First-principles data

BeSc2P2S (space group P-6m2), at 1.5 GPa / r2SCAN / hole mass (harmonic mean over directions): 0.414 m_e
Mo2S3Se, sheet, +1% biaxial strain in its plane / GLLB-SC (remark: doubtful) / hole mass (harmonic mean over directions): 0.566 m_e
Ba3ZrSn2O9 (space group P4/mmm) / r2SCAN / hole mass (harmonic mean over directions): 1.822 m_e
rhombohedral strontium indium titanium oxide SrIn2TiO6 (space group #155) / PBEsol (remark: doubtful) / hole mass (harmonic mean over directions): 1.912 m_e
tetragonal SnSi5Ge6 (space group #115), shear strain of +2.25% between the [110] and [001] directions / GFN1-xTB (tight binding) (remark: doubtful: the gap is so narrow that the bands may be inverted) / hole mass (harmonic mean over directions): 0.168 m_e
NaBrF (space group I4/mmm) / PBEsol / hole mass (harmonic mean over directions): 1.025 m_e
ScLuGa2O6 (space group P-3m1), on the lattice of ScLuAl2O6 / WC / hole mass (harmonic mean over directions): 1.136 m_e
cubic BaZrO3, -2.4% uniaxial deformation along [110] / PBEsol (remark: doubtful) / hole mass (harmonic mean over directions): 1.171 m_e
trigonal lanthanum lutetium oxide LaLuO3 (space group #156) / SCAN (remark: doubtful) / hole mass (harmonic mean over directions): 2.198 m_e
SiGe (space group Imm2), +0.5% biaxial strain in the (010) plane / r2SCAN / hole mass (harmonic mean over directions): 0.155 m_e
monoclinic In2GeSiO7 (space group #8), +3% (001) biaxial strain, out-of-plane dimension fixed / PBE (remark: doubtful) / hole mass (harmonic mean over directions): 1.576 m_e
orthorhombic Ga5P2As3 (space group #44) / rSCAN / hole mass (harmonic mean over directions): 0.183 m_e